Computed values

- triclinic Au1 Br8 Hg2 K1 in P-1: r2SCAN+rVV10 mercury electric field gradient (V_zz) -53.1 ×10²¹ V/m², η_Q(Hg) 0.11
- orthorhombic Au1 Ba1 In4 in Cmcm: r2SCAN gold electric field gradient (V_zz) -1.86 ×10²¹ V/m², η_Q(Au) 0.84
- monoclinic Cl4 Hg1 K1 Rb1 in P2_1/m: r2SCAN+rVV10 mercury electric field gradient (V_zz) 10.2 ×10²¹ V/m², η_Q(Hg) 0.17, Hg quadrupolar coupling magnitude 95.8 MHz, highest ν_NQR(Hg) 48.1 MHz
- Pd12Pt6Sn in R-3: r2SCAN platinum electric field gradient (V_zz) -2.05 ×10²¹ V/m², η_Q(Pt) 0.52
- tetragonal Ca1 Y2 Zn1 in P4/mmm: r2SCAN zinc electric field gradient (V_zz) 1.46 ×10²¹ V/m², η_Q(Zn) 0.00, Zn quadrupolar coupling magnitude 4.30 MHz, highest ν_NQR(Zn) 1.29 MHz
- hexagonal Au1 Ga1 O2 in P6_3/mmc: r2SCAN gold electric field gradient (V_zz) -17.1 ×10²¹ V/m², η_Q(Au) 0.00, Au quadrupolar coupling magnitude 226 MHz, highest ν_NQR(Au) 113 MHz
- hexagonal Hf1 In1 Pt1 in P-62c: r2SCAN hafnium electric field gradient (V_zz) 13.3 ×10²¹ V/m², η_Q(Hf) 0.78, Hf quadrupolar coupling magnitude 1082 MHz, highest ν_NQR(Hf) 217 MHz
- monoclinic Au1 Ba1 O6 Se2 in C2/c: r2SCAN gold electric field gradient (V_zz) 23.7 ×10²¹ V/m², η_Q(Au) 0.30
- tetragonal Cu1 Hf1 Pt2 in I4/mmm: r2SCAN hafnium electric field gradient (V_zz) -9.45 ×10²¹ V/m², Hf quadrupolar coupling magnitude 770 MHz, highest ν_NQR(Hf) 165 MHz, platinum electric field gradient (V_zz) 7.53 ×10²¹ V/m², η_Q(Pt) 0.00
- monoclinic B4 Ir1 Rh5 in C2/m: r2SCAN iridium electric field gradient (V_zz) 9.55 ×10²¹ V/m², η_Q(Ir) 0.96, Ir quadrupolar coupling magnitude 188 MHz, highest ν_NQR(Ir) 108 MHz
- monoclinic Au1 I4 Na1 O12 in P2_1/c: r2SCAN gold electric field gradient (V_zz) 6.73 ×10²¹ V/m², η_Q(Au) 0.09
- tetragonal Ir1 O6 Sc2 in P4_2/mnm: r2SCAN iridium electric field gradient (V_zz) -1.82 ×10²¹ V/m², η_Q(Ir) 0.11
- monoclinic Al1 Ca1 Ga1 Ir1 in C2/m: r2SCAN iridium electric field gradient (V_zz) 13.7 ×10²¹ V/m², η_Q(Ir) 0.28
- orthorhombic Au2 Hf1 Rh1 in Pmmn: r2SCAN gold electric field gradient (V_zz) -3.66 ×10²¹ V/m², η_Q(Au) 0.16, Au quadrupolar coupling magnitude 48.5 MHz, highest ν_NQR(Au) 24.3 MHz
- monoclinic Ir4 Pt2 Rh3 in C2/m: r2SCAN platinum electric field gradient (V_zz) 0.53 ×10²¹ V/m², η_Q(Pt) 0.30
- tetragonal Bi4 Pd1 Pt1 in P4/mmm: r2SCAN+rVV10 platinum electric field gradient (V_zz) 1.46 ×10²¹ V/m², η_Q(Pt) 0.00
- trigonal Ca1 Ir1 O6 Pd1 in P-31c: r2SCAN iridium electric field gradient (V_zz) 9.29 ×10²¹ V/m², η_Q(Ir) 0.00
- rhombohedral Al1 La1 Pd1 Pt1 in R3m: r2SCAN platinum electric field gradient (V_zz) 20.9 ×10²¹ V/m², η_Q(Pt) 0.00
- monoclinic Au1 Ba1 Cr1 Te3 in P2_1/m: r2SCAN+rVV10 gold electric field gradient (V_zz) 6.07 ×10²¹ V/m², η_Q(Au) 0.21
- orthorhombic Au1 Cu3 La4 in Pmm2: r2SCAN gold electric field gradient (V_zz) 24.1 ×10²¹ V/m², η_Q(Au) 0.16, Au quadrupolar coupling magnitude 319 MHz, highest ν_NQR(Au) 160 MHz
- tetragonal Cu1 Ir1 Sc2 in P4/mmm: r2SCAN iridium electric field gradient (V_zz) 3.14 ×10²¹ V/m², η_Q(Ir) 0.00
- orthorhombic Cu4 Mg9 Y11 in Cmmm: r2SCAN copper electric field gradient (V_zz) 3.98 ×10²¹ V/m², η_Q(Cu) 0.58, Cu quadrupolar coupling magnitude 21.2 MHz, highest ν_NQR(Cu) 11.2 MHz
- hexagonal Hg1 P2 in P6_3/mmc: r2SCAN+rVV10 mercury electric field gradient (V_zz) 8.22 ×10²¹ V/m², η_Q(Hg) 0.00, Hg quadrupolar coupling magnitude 76.9 MHz, highest ν_NQR(Hg) 38.5 MHz
- trigonal Fe1 Ir1 Ni1 O6 in P-31c: r2SCAN+U iridium electric field gradient (V_zz) 11.3 ×10²¹ V/m², η_Q(Ir) 0.00, Ir quadrupolar coupling magnitude 223 MHz, highest ν_NQR(Ir) 112 MHz
- tetragonal Ir1 Ni1 Sc2 in P4/mmm: r2SCAN iridium electric field gradient (V_zz) -7.48 ×10²¹ V/m², η_Q(Ir) 0.00, Ir quadrupolar coupling magnitude 148 MHz, highest ν_NQR(Ir) 73.8 MHz
- monoclinic Ir1 Te5 Y6 in C2/m: r2SCAN+rVV10 iridium electric field gradient (V_zz) 12.5 ×10²¹ V/m², η_Q(Ir) 0.04, Ir quadrupolar coupling magnitude 247 MHz, highest ν_NQR(Ir) 123 MHz
- rhombohedral Hg2 Ni1 O6 Te1 in R-3: r2SCAN+U mercury electric field gradient (V_zz) 33.9 ×10²¹ V/m², η_Q(Hg) 0.00, Hg quadrupolar coupling magnitude 318 MHz, highest ν_NQR(Hg) 159 MHz
- hexagonal Al1 Ir3 Sc2 in P6_3/mmc: r2SCAN iridium electric field gradient (V_zz) -31.9 ×10²¹ V/m², η_Q(Ir) 0.89
- Pt2AgZn in R-3m: r2SCAN platinum electric field gradient (V_zz) 11.7 ×10²¹ V/m², η_Q(Pt) 0.00
- tetragonal Au2 Ca1 Mg4 in P4_2/mnm: r2SCAN gold electric field gradient (V_zz) 13.5 ×10²¹ V/m², η_Q(Au) 0.11, Au quadrupolar coupling magnitude 179 MHz, highest ν_NQR(Au) 89.6 MHz
- triclinic Hg1 Rb2 Se8 U3 in P1: r2SCAN+rVV10 mercury electric field gradient (V_zz) 11.4 ×10²¹ V/m², η_Q(Hg) 0.83, Hg quadrupolar coupling magnitude 107 MHz, highest ν_NQR(Hg) 59.2 MHz
- rhombohedral Ga1 Ir1 Sr1 Zn1 in R3m: r2SCAN iridium electric field gradient (V_zz) 21.5 ×10²¹ V/m², η_Q(Ir) 0.00